Simulation summary

Q: What does r²SCAN give for Al5InSc2 (P4/mmm, tetragonal)?
A: The incompressibility is 89 GPa.

Task: estimate the r2SCAN+rVV10 result for BeZn7Te8 (F-43m, cubic).
Answer: incompressibility 53 GPa